| formula | symmetry | case | theory | remark | result |
|---|---|---|---|---|---|
| InGa₅As₄ | R3m | conduction-band electrons | r2SCAN with spin–orbit coupling | The undoped crystal's own electrons and holes change the coefficient by 10 μV/K or more up to 10²¹ per cm³ at 300 K, up to 10²¹ at 600 K and up to 10²¹ at 900 K, and the second set's often at heavier doping and lower temperature too. Those values hang on the overlap, and on giving electrons and holes the same relaxation time. r2SCAN can close a real gap. HSE06 gives these bands no gap | maximum S²σ/τ at room temperature 0.23 ×10¹⁰ W/(m K² s) |
| C₆H₆KNaO₇ | P1̄ | positive charge carriers (holes) | HSE06 with spin–orbit coupling | - | maximum S²σ/τ at 900 K 21 ×10¹⁰ W/(m K² s) |
| Li₂BaCd₂Ge₂ | R3̄m | conduction-band electrons | r2SCAN with spin–orbit coupling | The undoped crystal's own electrons and holes change the coefficient by 10 μV/K or more up to 10²¹ per cm³ at 300 K, up to 10²¹ at 600 K and up to 10²¹ at 900 K, and the second set's often at heavier doping and lower temperature too. Those values hang on the overlap, and on giving electrons and holes the same relaxation time. r2SCAN can close a real gap. HSE06 gives these bands no gap | maximum S²σ/τ at room temperature 1.2 ×10¹⁰ W/(m K² s) |
| Ca₅P₃F | P6₃/mcm | conduction-band electrons | HSE06 with spin–orbit coupling | - | maximum S²σ/τ at room temperature 13 ×10¹⁰ W/(m K² s); maximum S²σ/τ at 600 K 27 ×10¹⁰ W/(m K² s); maximum S²σ/τ at 900 K 41 ×10¹⁰ W/(m K² s) |
| full-Heusler Fe₂NbAl | Fm3̄m | positive charge carriers (holes) | HSE06 with spin–orbit coupling | - | maximum S²σ/τ at room temperature 9.2 ×10¹⁰ W/(m K² s); maximum S²σ/τ at 600 K 35 ×10¹⁰ W/(m K² s); maximum S²σ/τ at 900 K 71 ×10¹⁰ W/(m K² s) |
| Hg₄CdS₅ | P3m1 | conduction-band electrons | r2SCAN with spin–orbit coupling | The undoped crystal's own electrons and holes change the coefficient by 10 μV/K or more up to 10¹⁸ per cm³ at 600 K and up to 10¹⁹ at 900 K, and the second set's often at heavier doping and lower temperature too. Those values hang on the gap, and on giving electrons and holes the same relaxation time. r2SCAN usually makes a gap too narrow | maximum power factor divided by relaxation time at room temperature with a Seebeck coefficient magnitude of at least 100 μV/K 0.58 ×10¹⁰ W/(m K² s); maximum power factor divided by relaxation time at 600 K with a Seebeck coefficient magnitude of at least 100 μV/K 1.6 ×10¹⁰ W/(m K² s) |
| GaH₂P₃O₁₀·2H₂O | P2/c | positive charge carriers (holes) | r2SCAN with spin–orbit coupling | The holes are so heavy that they may hop rather than move in bands, which the calculation assumes | maximum S²σ/τ at 600 K 6.5 ×10¹⁰ W/(m K² s); maximum S²σ/τ at 900 K 6.6 ×10¹⁰ W/(m K² s) |
| Sn₅TeS₄ | C2/m | conduction-band electrons | HSE06 with spin–orbit coupling | - | maximum S²σ/τ at 600 K 34 ×10¹⁰ W/(m K² s); maximum S²σ/τ at 900 K 61 ×10¹⁰ W/(m K² s) |
| La₆MgGe₂S₁₄ | P3 | conduction-band electrons | HSE06 with spin–orbit coupling | - | maximum S²σ/τ at 900 K 20 ×10¹⁰ W/(m K² s) |
| MgZn₄Te₅ | P3m1 | conduction-band electrons | r2SCAN with spin–orbit coupling | - | maximum S²σ/τ at room temperature 5.9 ×10¹⁰ W/(m K² s); maximum S²σ/τ at 600 K 29 ×10¹⁰ W/(m K² s); maximum S²σ/τ at 900 K 66 ×10¹⁰ W/(m K² s) |
| Bi2Sn3Se6 | R-3m | electrons | HSE06 with spin–orbit coupling | - | maximum S²σ/τ at room temperature 2.5 ×10¹⁰ W/(m K² s); maximum S²σ/τ at 600 K 12 ×10¹⁰ W/(m K² s); maximum S²σ/τ at 900 K 24 ×10¹⁰ W/(m K² s) |
| ZrCuSiP | P4/nmm | conduction-band electrons | HSE06 with spin–orbit coupling | - | maximum S²σ/τ at 600 K 2.5 ×10¹⁰ W/(m K² s) |